Calculated properties

At the DFT (r2SCAN) level, an O atom (bonded to 1 In and 2 Ga; 2.99 Å from the defect) at an O vacancy (charge 0; the missing O was bonded to 1 In and 2 Ga; nearest metals Ga at 1.6 Å, In at 1.7 Å, Ga at 2.5 Å, Zn at 3.0 Å and Ga at 3.5 Å) in amorphous InGaZnO4 of low density (5.53 g/cm³) (remark: such values missed their lab check; a learned potential made the glass) shows an electric quadrupole coupling constant C_Q of the O-17 nucleus of 3.72 MHz and an EFG asymmetry parameter η of 0.65.